{"formula": "BaZrGeO5", "sg": "C2/c, monoclinic", "case": "Bi substituting for Ge (BiGe), 1 in 4", "xc": "r2SCAN", "substitution energy [eV]": 3.75}
{"formula": "scheelite-type BaWO4", "sg": "I41/a", "case": "neutral F interstitial, 24-atom cell", "xc": "HSE06", "theoretical widest gap near the Fermi level [eV]": 2.910, "theoretical gap between filled and empty levels [eV]": 2.835, "net spin moment of the cell [μB]": 1, "largest spin moment on one atom [μB]": 0.584}
{"formula": "RhIn5 intermetallic", "sg": "Pmma, orthorhombic", "case": "Sn substituting for In (SnIn) (site 1 of 4), 1 in 20", "xc": "r2SCAN", "substitution energy [eV]": 0.23}
{"formula": "CdZnS2 (cadmium zinc sulfide)", "sg": "F-43m, cubic", "xc": "AM05", "theoretical widest gap near the Fermi level [eV]": 1.361, "theoretical gap between filled and empty levels [eV]": 1.361}
{"formula": "MgBi2Te4 (magnesium bismuth telluride)", "case": "isolated sheet", "xc": "r2SCAN", "electron affinity [eV]": 3.99}
{"formula": "Sr2Cu4InGe3", "sg": "P-4m2", "case": "neutral Ge vacancy (4-fold site), 30-atom cell, from the pure elements", "xc": "PBEsol", "remark": "doubtful", "formation energy [eV]": 1.54}
{"formula": "CaMg3 intermetallic", "sg": "P6_3/mmc, hexagonal", "case": "(10-11) slab, 11.8 Å film", "xc": "optB88-vdW", "remark": "doubtful: it includes the strain energy of another functional's geometry", "surface energy [J/m2]": 0.69}
{"formula": "Heusler TiCo2Al", "sg": "Fm-3m", "case": "Ta substituting for Co, 1 in 16", "xc": "MACE-MPA-0 (machine-learned potential)", "substitution energy [eV]": 2.82}
{"formula": "Ti2Se3 (titanium selenide)", "sg": "P2_1/m, monoclinic", "case": "(010) slab, 5.3 Å film", "xc": "LDA", "density of states within about 0.2 eV of the Fermi level [states/eV per atom]": 0.608}
{"formula": "Hg6Zn3TeS5Se3", "sg": "Cm", "case": "far pair", "xc": "HSE06", "theoretical widest gap near the Fermi level [eV]": 0.752, "theoretical gap between filled and empty levels [eV]": 0.752}
{"formula": "Pb2SSe", "sg": "I4_1/amd, tetragonal", "xc": "optB86b-vdW", "remark": "doubtful: it includes the strain energy of another functional's geometry", "formation energy [eV/atom]": -0.63}
{"formula": "Rh3Ni", "sg": "Pm-3m", "xc": "HSE06", "density of states within about 0.2 eV of the Fermi level [states/eV per atom]": 0.678, "spin polarisation near the Fermi level [%]": -31.56, "largest spin moment on one atom [μB]": 1.159}
{"formula": "Y7Rh3", "sg": "P63mc", "case": "neutral O interstitial, 40-atom cell, Y-rich", "xc": "r²SCAN+D3(BJ)-ATM", "formation energy [eV]": -5.73}
{"formula": "C14 TaV2(10-10)", "case": "13.1 Å film", "xc": "MACE-MPA-0 (machine-learned potential)", "surface energy [J/m2]": 2.49}
{"formula": "Ir3RhCo4 intermetallic", "sg": "R3m, rhombohedral", "xc": "r2SCAN", "formation energy [eV/atom]": 0.06}
{"formula": "Ru5Rh intermetallic", "sg": "P-6m2, hexagonal", "case": "(11-20) slab, 8.1 Å film", "xc": "HSE06", "theoretical band gap [eV]": 0.00}